Simulation summary

We ran B3LYP-D4/C-PCM on the second transition state in the aqueous cleavage of the Sn-O bond of Sn(OH)3-OIn(OH)2(H2O) (a cluster model of an oxide of In, Ga, Zn or Sn, such as IGZO or ITO) by H2O2 (keeping its O-O bond) (3 further explicit waters, etchant at 1 mol/L, a path on which the metal first binds the new group; at this point: Sn-O breaks) and found that its r(Sn–O_leaving) is 3.173 Å and its imaginary frequency magnitude is 84 cm⁻¹. We ran B3LYP-D4/C-PCM on the transition state in the aqueous cleavage of the Sn-O bond of Sn(OH)3-OIn(OH)2(H2O) (a cluster model of an oxide of In, Ga, Zn or Sn, such as IGZO or ITO) by acid hydrolysis with H3O⁺ (3 further explicit waters, etchant at 1 mol/L, hydrolysis; at this point: Sn-O breaks and H transfer) and found that its r(Sn–O_leaving) is 3.083 Å and its imaginary frequency magnitude is 85 cm⁻¹. We ran B3LYP-D4/C-PCM on the third transition state in the aqueous cleavage of the Sn-O bond of Sn(OH)3-OIn(OH)2(H2O) (a cluster model of an oxide of In, Ga, Zn or Sn, such as IGZO or ITO) by H3PO4 (3 further explicit waters, etchant at 1 mol/L, a path on which the metal first binds the new group; at this point: Sn-O breaks) and found that its r(Sn–O_leaving) is 2.864 Å and its imaginary frequency magnitude is 140 cm⁻¹.